monoclinic HfO$_{2}$ [P2$_{1}$/c, #14], ($\mathrm{W_{Hf}}$–$\mathrm{Al_{Hf}}$) defect complex, charge 0, spin 1/2, about C1 symmetry, nucleus: Hf with 7 O at 2.02 to 2.24 Å, 3.38 Å from the atom with the most spin by DD-PBE0 on HSE06 geometries (remark: hardly checked against measurements for such a metal; the isotropic part lacks core polarization) -> A$_{iso}$(¹⁷⁷Hf) 30.4 MHz, dipolar ¹⁷⁷Hf hyperfine coupling constant T (A∥ = a$_{iso}$ + 2T) 1.07 MHz
HfO$_{4}$Zr [Pc, #7], ($\mathrm{Y_{Zr}}$–$\mathrm{C_{O}}$) defect complex, polar orthorhombic phase, Hf and Zr in alternate (001) planes, charge 0, spin 1/2, on the O site with 2 Hf and 1 Zr at a mean 2.11 Å, about C1 symmetry, nucleus: Hf with 6 O at 2.05 to 2.24 Å and 1 C at 2.17 Å, 2.17 Å from the atom with the most spin by DD-PBE0 on HSE06 geometries (remark: this charge is never the stable one; the isotropic part lacks core polarization) -> A$_{iso}$(¹⁷⁷Hf) -13.8 MHz, dipolar ¹⁷⁷Hf hyperfine coupling constant T (A∥ = a$_{iso}$ + 2T) -0.60 MHz